| compound | symmetry | system | method | remark | result |
|---|---|---|---|---|---|
| Ru3Co2Ga5 | R-3m | +1.5% biaxial strain in the (0001) plane | PBEsol | doubtful | DOS near EF (about ±0.2 eV) 0.617 states/eV per atom |
| orthorhombic HfZrN | Cmmm | +2% uniaxial strain along [010] | PBEsol | - | DOS near EF (about ±0.2 eV) 0.469 states/eV per atom; strain energy 5.756 meV per atom; tension-positive uniaxial stress 5.900 GPa |
| orthorhombic Ga₃N₂As | Imm2 | +2.25% shear strain between [100] and [010] | LDA | - | DOS near EF (about ±0.2 eV) 0.046 states/eV per atom; strain energy 1.054 meV per atom; τ_shear 1.058 GPa |
| VNbTe₄ | - | two-dimensional structure | PBEsol | - | DOS near EF (about ±0.2 eV) 0.556 states/eV per atom; spin polarization around the Fermi energy 1.22 %; largest local spin magnetic moment μ_spin 1.076 μ_B |
| B4N3As | Pmm2 | - | PBE | - | DOS near EF (about ±0.2 eV) 0.037 states/eV per atom |
| Cd4ZnO5 | R-3m | +0.8% biaxial strain in the (0001) plane | LDA | doubtful | DOS near EF (about ±0.2 eV) 0.034 states/eV per atom |
| rhombohedral HfZrSe₄ | R3̄m | +3% biaxial strain in the (0001) plane, other dimensions held | PBE | - | DOS near EF (about ±0.2 eV) 0.261 states/eV per atom |
| hexagonal Ag₃Sb | P6̄m2 | +2% biaxial strain in the (0001) plane | vdW-DF2 | doubtful | DOS near EF (about ±0.2 eV) 0.417 states/eV per atom; mean carrier speed at the Fermi energy 8.335 10⁵ m/s |
| trigonal TiTaNb₂N₄ | P3m1 | - | PBEsol | - | DOS near EF (about ±0.2 eV) 0.263 states/eV per atom |
| AgLiH2O2 | Pm | - | WC | - | DOS near EF (about ±0.2 eV) 0.037 states/eV per atom |
| hexagonal TaNbCo₆ | P6̄m2 | -2.4% uniaxial strain along [0001] | PW91 | - | DOS near EF (about ±0.2 eV) 0.921 states/eV per atom |
| monoclinic Bi₃Sb | Cm | +2.25% uniaxial strain along [100] | WC | doubtful | DOS near EF (about ±0.2 eV) 0.102 states/eV per atom |
| tetragonal HfZrN₂ | P4/mmm | -1% biaxial strain in the (001) plane | PBEsol | - | DOS near EF (about ±0.2 eV) 0.302 states/eV per atom; mean carrier speed at the Fermi energy 10.22 10⁵ m/s; strain energy 5.176 meV per atom; mean in-plane normal stress in the tension-positive convention -7.116 GPa |
| rhombohedral TiTaC₂ | R3̄m | - | rSCAN | - | DOS near EF (about ±0.2 eV) 0.286 states/eV per atom; mean carrier speed at the Fermi energy 7.065 10⁵ m/s |
| orthorhombic PtNi₃ | Pmmm | +2.4% uniaxial strain along [010] | LDA | - | DOS near EF (about ±0.2 eV) 1.689 states/eV per atom; spin polarization around the Fermi energy -64.20 %; largest local spin magnetic moment μ_spin 0.663 μ_B |
| hexagonal MoTiSe₄ | P6̄m2 | - | PBE+SOC | - | DOS near EF (about ±0.2 eV) 0.232 states/eV per atom |
| tetragonal HfPdGe | P4/nmm | - | rSCAN | - | DOS near EF (about ±0.2 eV) 0.682 states/eV per atom |
| orthorhombic ScZrTaV | Pmm2 | - | PBEsol | - | DOS near EF (about ±0.2 eV) 1.060 states/eV per atom; mean carrier speed at the Fermi energy 3.144 10⁵ m/s; G_Hill 39.33 GPa; Young's modulus (Voigt–Reuss–Hill average) 106.1 GPa; VRH Poisson's ratio 0.349; longitudinal sound speed in the polycrystalline material 4.531 km s⁻¹ |
| orthorhombic Hf₂ZrRuN₄ | Pmmm | +1.6% biaxial strain in the (001) plane | r2SCAN | - | DOS near EF (about ±0.2 eV) 0.335 states/eV per atom; strain energy 8.817 meV per atom; mean in-plane normal stress in the tension-positive convention 7.919 GPa |
| trigonal PtOTe | P3m1 | - | LDA (VWN) | doubtful | DOS near EF (about ±0.2 eV) 0.116 states/eV per atom |
| FeCoNi | I4mm | - | LDA | - | DOS near EF (about ±0.2 eV) 1.204 states/eV per atom; mean carrier speed at the Fermi energy 2.565 10⁵ m/s; spin polarization around the Fermi energy -60.18 %; largest local spin magnetic moment μ_spin 2.354 μ_B |
| rhombohedral Sn₂GeSi | R3m | -1% uniaxial strain along [0001] | PBEsol | - | DOS near EF (about ±0.2 eV) 0.191 states/eV per atom; strain energy 0.776 meV per atom; tension-positive uniaxial stress -0.822 GPa |
| rhombohedral HgSnSTe | R3m | - | PBE | - | DOS near EF (about ±0.2 eV) 0.412 states/eV per atom; mean carrier speed at the Fermi energy 6.356 10⁵ m/s |
| tetragonal InGeSbTe₄ | I4̄m2 | - | LDA | - | DOS near EF (about ±0.2 eV) 0.428 states/eV per atom |
| tetragonal Ba₂RuSnO₆ | I4/mmm | on the lattice of Sr2RuSnO6 | PBE | - | DOS near EF (about ±0.2 eV) 0.444 states/eV per atom; spin polarization around the Fermi energy -92.71 %; largest local spin magnetic moment μ_spin 1.375 μ_B |
| trigonal SbTaAs₂Cl₂ | P3m1 | at 8 GPa | r2SCAN | - | DOS near EF (about ±0.2 eV) 0.468 states/eV per atom |
| rhombohedral CaY₂CrO₆ | R3̄ | - | r2SCAN | - | DOS near EF (about ±0.2 eV) 0.543 states/eV per atom; spin polarization around the Fermi energy 100 %; largest local spin magnetic moment μ_spin 2.061 μ_B |
| TiSnSe₄ | - | two-dimensional structure, +1.5% biaxial strain in its plane | PBEsol | doubtful | DOS near EF (about ±0.2 eV) 0.240 states/eV per atom |
| trigonal RuNi | P3m1 | - | PBEsol | - | DOS near EF (about ±0.2 eV) 1.365 states/eV per atom |
| L1₁-ordered PtCu | - | - | vdW-DF-cx | - | DOS near EF (about ±0.2 eV) 0.420 states/eV per atom; mean carrier speed at the Fermi energy 7.491 10⁵ m/s |
| rhombohedral BiInNi₂O₆ | R3 | - | r2SCAN | - | DOS near EF (about ±0.2 eV) 0.436 states/eV per atom |
| monoclinic NbSb₂ | C2/m | -2.4% biaxial strain in the (010) plane | SCAN | - | DOS near EF (about ±0.2 eV) 0.168 states/eV per atom |